DFT results

formula, space group, case, method, remark, result
Ni3Bi2Te2, C2/m, -, r²SCAN+rVV10, -, "overall nucleus-to-nucleus thickness of the 2D sheet 4.26 Å; centre-to-centre layer separation in the crystal 6.96 Å; d_min (interlayer, atom to atom) 3.81 Å"
HfZr3Ga2, Fmm2, "(001) surface, ending in Zr over 2 Ga", r²SCAN, -, workfunction 3.27 eV
hexagonal GeO2, -, small hole polaron, r²SCAN, -, polaron self-trapping energy 0.81 eV; energy level above the valence band maximum 2.12 eV; lattice deformation energy 1.31 eV; hopping energy barrier E_hop 0.22 eV
ordered In0.75Ga0.25P, P-43m, "(210) surface plane, top layer half a layer of InGa, then P, from the bulk band edges", HSE, -, ionization potential 5.38 eV
rutile TiO2, P42/mnm, interstitial H, r²SCAN with HSE06 band edges, further charges may be stable, charge-state transition level (0/1+) referenced to the VBM 3.22 eV; charge-state transition level (0/1+) under the CBM 0.16 eV
Ba2SrWO6, C2/m, La_Ba, r²SCAN with HSE06 band edges, further charges may be stable, unpaired electron count at charge +1 0.00; unpaired electron count at charge 0 1
HfFeRhGa, F-43m, "(110) surface plane, top layer HfFeRhGa, then HfFeRhGa", r²SCAN, -, outward displacement of the outermost Hf atoms relative to the slab centre 0.03 Å; outward displacement of the outermost Fe atoms relative to the slab centre 0.05 Å; outward displacement of the outermost Rh atoms relative to the slab centre -0.06 Å; outward displacement of the outermost Ga atoms relative to the slab centre 0.05 Å
AlTaO4, Pbcn, "vacancy-mediated O self-diffusion, ion charge: -2, path: the easiest that leads in all three directions", r²SCAN on a learned potential's paths, -, migration energy for three-dimensional diffusion 1.99 eV
β-HfMo2O8, C2/c, "Cl on O's site, site 8f at 0.13 0.46 0.66, in the growth that favours it most", r²SCAN with HSE06 band edges, further charges may be stable, defect formation energy at mid-gap 0.65 eV
MnSc2S4, Fd-3m, "(110) surface plane, top layer half a layer of S, then half a layer of Sc, half a layer of S and MnScS2", r²SCAN, -, filled surface-state position with respect to the VB maximum 0.59 eV; mean tensile surface stress (τ11 + τ22)/2 -0.2 N/m
LiCa7Ge3H3, Pnma, "B_Ge, multiplicity 4, Wyckoff letter c, fractional position 0.39, 0.25, 0.42", r²SCAN with HSE06 band edges, -, 300 K emission peak width (FWHM) for capture of a VBM hole by the -1 charge state 0.25 eV
rhombohedral Bi2Se3, R-3m, "neutral V_Se, Se-rich growth conditions, 6c site at fractional coordinates (0, 0, 0.21)", r²SCAN+rVV10, -, formation energy before relaxation 2.03 eV; change in total magnetization 0.0 μB